According to r2SCAN+rVV10, Ba2P2S6 in P21/c has a shear modulus μ of 15 GPa and a Young modulus of 37 GPa. At the hybrid DFT (HSE06) level, rhombohedral LaBi7Fe6B14O42 in R-3 shows a calculated bandgap energy of 3.25 eV. At the DFT (r2SCAN) level, LaCeN2 in R-3m shows a bulk modulus K of 128 GPa. At the DFT (r2SCAN) level, rhombohedral Ni4KAs2 in R-3m shows a calculated bandgap energy of 0.00 eV. According to the study of a defect (r2SCAN+rVV10, against HSE06's band edges), interstitial H in BeTe in P63mc has a formation energy of the defect with the Fermi level at mid-gap, under growth conditions that favour it of 1.69 eV. At the r2SCAN+U level, triclinic NaLa7Ni8O32 in P-1 (remark: the magnetic order is undecided) shows a maximum local magnetic moment of 0.92 μB, a magnetization of 0.00 T, a magnitude of the spin polarisation P at the Fermi energy of 0.00 % and an energy change from FM to the most stable non-FM ordering of -2.6 meV per magnetic atom. At the RPBE level, the (001) face of monoclinic Zr4LiO4N2 in P2/m (slab: large) shows an E_ads(H) from RPBE of 0.37 eV. According to r2SCAN+U, Ba4Mn4(P2NO6)(P2O7)3 in P1 (remark: the magnetic order is undecided) has a maximum local magnetic moment of 4.18 μB, a magnetization of 0.18 T and an energy change from FM to the most stable non-FM ordering of -1.6 meV per magnetic atom.